First-principles data

churchite-(Y) (YPO₄·2H₂O), conduction-band electrons
functional: HSE06 + SOC
Seebeck coefficient at 600 K (doping 1e+18 per cm³): -504 μV/K
Seebeck coefficient at 600 K (doping 1e+19 per cm³): -308 μV/K
Seebeck coefficient at 600 K (doping 1e+20 per cm³): -131 μV/K
Seebeck coefficient at 600 K (doping 1e+21 per cm³): -40 μV/K

CoInTeO₆ in P312, conduction-band electrons
functional: HSE06 + SOC
Seebeck coefficient at 600 K (doping 1e+18 per cm³): -444 μV/K
Seebeck coefficient at 600 K (doping 1e+19 per cm³): -250 μV/K
Seebeck coefficient at 600 K (doping 1e+20 per cm³): -91 μV/K

ordered Ga₀.₂₅Al₀.₇₅N in P4̄3m, conduction-band electrons
functional: HSE06 + SOC
Seebeck coefficient at 600 K (doping 1e+18 per cm³): -566 μV/K
Seebeck coefficient at 600 K (doping 1e+19 per cm³): -369 μV/K
Seebeck coefficient at 600 K (doping 1e+20 per cm³): -181 μV/K
Seebeck coefficient at 600 K (doping 1e+21 per cm³): -56 μV/K

I-Cu₂WS₄, p-type carriers
functional: HSE06 + SOC
Seebeck coefficient at 600 K (doping 1e+18 per cm³): 691 μV/K
Seebeck coefficient at 600 K (doping 1e+19 per cm³): 494 μV/K
Seebeck coefficient at 600 K (doping 1e+20 per cm³): 301 μV/K
Seebeck coefficient at 600 K (doping 1e+21 per cm³): 136 μV/K

SrLaCuTe₂S in Cmcm, conduction-band electrons
functional: r²SCAN + SOC
remark: The undoped crystal's own electrons and holes change the coefficient by 10 μV/K or more up to 10¹⁸ per cm³ at 900 K, and the second set's often at heavier doping and lower temperature too. Those values hang on the gap, and on giving electrons and holes the same relaxation time. r2SCAN usually makes a gap too narrow. HSE06 gives these bands a gap of 1.07 eV
Seebeck coefficient at 600 K (doping 1e+18 per cm³): -517 μV/K
Seebeck coefficient at 600 K (doping 1e+19 per cm³): -321 μV/K
Seebeck coefficient at 600 K (doping 1e+20 per cm³): -142 μV/K
Seebeck coefficient at 600 K (doping 1e+21 per cm³): -42 μV/K

Rb₂S₃ in Cmc2₁, conduction-band electrons
functional: HSE06 + SOC
Seebeck coefficient at 600 K (doping 1e+18 per cm³): -574 μV/K
Seebeck coefficient at 600 K (doping 1e+19 per cm³): -377 μV/K
Seebeck coefficient at 600 K (doping 1e+20 per cm³): -190 μV/K
Seebeck coefficient at 600 K (doping 1e+21 per cm³): -53 μV/K

AgAu₃S₂ in R3̄m, p-type carriers
functional: HSE06 + SOC
Seebeck coefficient at 600 K (doping 1e+18 per cm³): 636 μV/K
Seebeck coefficient at 600 K (doping 1e+19 per cm³): 441 μV/K
Seebeck coefficient at 600 K (doping 1e+20 per cm³): 271 μV/K
Seebeck coefficient at 600 K (doping 1e+21 per cm³): 150 μV/K

ordered GeTe₀.₂Se₀.₈ in C2/m, p-type carriers
functional: HSE06 + SOC
Seebeck coefficient at 600 K (doping 1e+18 per cm³): 300 μV/K
Seebeck coefficient at 600 K (doping 1e+19 per cm³): 187 μV/K
Seebeck coefficient at 600 K (doping 1e+20 per cm³): 102 μV/K

Pb(OH)I in Pnma, conduction-band electrons
functional: HSE06 + SOC
Seebeck coefficient at 600 K (doping 1e+18 per cm³): -679 μV/K
Seebeck coefficient at 600 K (doping 1e+19 per cm³): -481 μV/K
Seebeck coefficient at 600 K (doping 1e+20 per cm³): -286 μV/K
Seebeck coefficient at 600 K (doping 1e+21 per cm³): -107 μV/K

CaTiTeO₆ in P312, p-type carriers
functional: HSE06 + SOC
remark: The holes are so heavy that they may hop rather than move in bands, which the calculation assumes
Seebeck coefficient at 600 K (doping 1e+18 per cm³): 836 μV/K
Seebeck coefficient at 600 K (doping 1e+19 per cm³): 638 μV/K
Seebeck coefficient at 600 K (doping 1e+20 per cm³): 440 μV/K
Seebeck coefficient at 600 K (doping 1e+21 per cm³): 241 μV/K

Li₃P₇ in P2₁2₁2₁, conduction-band electrons
functional: r²SCAN + SOC
Seebeck coefficient at 600 K (doping 1e+18 per cm³): -723 μV/K
Seebeck coefficient at 600 K (doping 1e+19 per cm³): -525 μV/K
Seebeck coefficient at 600 K (doping 1e+20 per cm³): -328 μV/K
Seebeck coefficient at 600 K (doping 1e+21 per cm³): -139 μV/K

matlockite-type SmOCl, p-type carriers
functional: r²SCAN + SOC
Seebeck coefficient at 600 K (doping 1e+18 per cm³): 820 μV/K
Seebeck coefficient at 600 K (doping 1e+19 per cm³): 622 μV/K
Seebeck coefficient at 600 K (doping 1e+20 per cm³): 424 μV/K
Seebeck coefficient at 600 K (doping 1e+21 per cm³): 235 μV/K